Simulation summary

crystal; space group; theory; DOS within ~0.4 eV of E_F [states/eV per atom]
AlGa2CuSr; I-4m2; r2SCAN; 0.346